Al1 O3 V1 (No. 11) was studied in r2SCAN+D3(BJ) (remark: not the ground state), where its highest spin moment of any atom equals 1.682 Bohr magnetons.